We ran HSE06 on interstitial Pt in α-Al2O3 [R-3c] (net spin 1 μB at charge +1 and 0 μB at charge 0) and found that its (+/0) charge transition level above the VBM is 3.98 eV and its (+/0) charge transition level below the CBM is 4.13 eV.